The (100) surface of Al3B2As5 (space group Imm2) (3.7 Å film) was studied in DFT-PBEsol, where its E_vac − E_VBM equals 5.45 eV.
Within DFT-PBEsol, trigonal BaGaSnH(11-20) (space group P3m1, #156) (t_film = 4.5 Å) is found to have an E_vac − E_VBM of 3.74 eV.
Within DFT-r2SCAN, orthorhombic Rb2MgHF3(100) (space group Immm, #71) (t_film = 8.1 Å) is found to have an E_vac − E_VBM of 4.55 eV.
Within DFT-HSE06, the (010) surface of PbGe2F6 (space group C2/m) (6.9 Å film) (remark: doubtful: the cells may differ in a second way, such as a distortion that only some of them made, so their differences needn't come from the stated change) is found to have an E_vac − E_VBM of 7.64 eV.
Within TASK, a freestanding sheet of monoclinic W3Mo2S6Se4 (space group Cm, #8) (number of layers: 1) is found to have an E_vac − E_VBM of 5.63 eV.
A freestanding sheet of trigonal germanium diiodide (space group P-3m1, #164) (number of layers: 1) was studied in r²SCAN+rVV10, where its E_vac − E_VBM equals 6.02 eV.
Within DFT-HSE06, tetragonal NdTeCl(001) (space group P4/nmm, #129) (t_film = 8.0 Å) is found to have an E_vac − E_VBM of 6.42 eV.
Within DFT-r2SCAN, monoclinic BaPbHgO2Br2(010) (space group Cm, #8) (t_film = 10.3 Å) is found to have an E_vac − E_VBM of 5.45 eV.
tetragonal Sr2CoOsO6(100) (t_film = 5.5 Å) was studied in DFT-r2SCAN, where its E_vac − E_VBM equals 3.98 eV.
Within DFT-HSE06, orthorhombic RbTl2F7(100) (space group Cmmm, #65) (t_film = 13.8 Å) is found to have an E_vac − E_VBM of 9.79 eV.
Within DFT (LDA), a freestanding sheet of monoclinic TlGeF2Br (space group P2_1/m, #11) (3-layer slab) is found to have an E_vac − E_VBM of 6.04 eV.
Within TM, cubic zinc peroxide(001) (space group Pa-3, #205) (t_film = 9.8 Å) is found to have an E_vac − E_VBM of 5.13 eV.
Within MGGAC, a (010) slab of AgOF (thickness: approx. 10 Å, indexing: ordered cell) (remark: doubtful: the cell's symmetry or starting geometry may have kept it from a lower structure) is found to have an E_vac − E_VBM of 5.87 eV.
The (110) surface of InHBr (space group C2/m) (12.7 Å film) was studied in TM (remark: doubtful: the cells may differ in a second way, such as a distortion that only some of them made, so their differences needn't come from the stated change), where its E_vac − E_VBM equals 5.46 eV.
Within DFT-HSE06, monoclinic cobalt phosphoselenide(100) (space group P2_1/c, #14) (t_film = 16.6 Å) is found to have an E_vac − E_VBM of 5.29 eV.
Within DFT-PBEsol, cubic NaPbIrH6(110) (space group F-43m, #216) (t_film = 7.8 Å) is found to have an E_vac − E_VBM of 4.67 eV.
The (10-10) surface of CdGa2HfO6 (space group P-3m1) (11.9 Å film) was studied in DFT (LDA), where its E_vac − E_VBM equals 5.94 eV.
Within PBEsol+D3, the (010) surface of MgHgZnTe3 (space group Cm) (4.5 Å film) is found to have an E_vac − E_VBM of 5.45 eV.
Within DFT-HSE06, Zr substituting for Sc in a sheet of ScSe2 (1 in 12) is found to have an E_vac − E_VBM of 6.15 eV.
Within r²SCAN+rVV10, a freestanding sheet of AsP3 (remark: doubtful) is found to have an E_vac − E_VBM of 6.03 eV.
monoclinic Al6P5Sb(100) (space group C2, #5) (t_film = 5.9 Å) was studied in PBEsol+D3(BJ), where its E_vac − E_VBM equals 5.25 eV.
Within DFT-PBEsol, monoclinic SrOsO3(001) (space group C2/m, #12) (t_film = 12.3 Å) is found to have an E_vac − E_VBM of 4.19 eV.
The (11-20) surface of CsRhSe2 (space group P-3m1) (9.7 Å film) was studied in vdW-DF2, where its E_vac − E_VBM equals 3.45 eV.
Within DFT-r2SCAN, triclinic InAlSe2(110) (space group P-1, #2) (t_film = 14.1 Å) is found to have an E_vac − E_VBM of 5.07 eV.
Within DFT-HSE06, the (11-20) surface of BaTa2O6 (space group P-31m) (8.0 Å film) is found to have an E_vac − E_VBM of 8.52 eV.
hexagonal Ba2Ag2AsSb(11-20) (space group P-6m2, #187) (t_film = 7.0 Å) was studied in r²SCAN+D3(BJ)-ATM, where its E_vac − E_VBM equals 3.73 eV.
Within HISS+SOC, the (110) surface of Pb4SSe2Te (space group P4/mmm) (6.2 Å film) is found to have an E_vac − E_VBM of 4.70 eV.
monoclinic K2TeSe3(001) (space group P2_1/c, #14) (t_film = 6.3 Å) was studied in GAM, where its E_vac − E_VBM equals 5.07 eV.
Within DFT-r2SCAN, As-site P (PAs) in a sheet of InAsS3 (1 in every 4 substituted) is found to have an E_vac − E_VBM of 5.96 eV.
Within DFT-HSE06, tetragonal thallium gallium diselenide(100) (space group I4/mcm, #140) (t_film = 11.9 Å) is found to have an E_vac − E_VBM of 6.23 eV.
The (010) surface of YAlN2 (space group Pna21) (14.0 Å film) was studied in r²SCAN+D3(BJ)-ATM, where its E_vac − E_VBM equals 4.02 eV.
Within DFT-HSE06, the (100) surface of CdZn4S4Se (space group I-4m2) (5.8 Å film) is found to have an E_vac − E_VBM of 6.36 eV.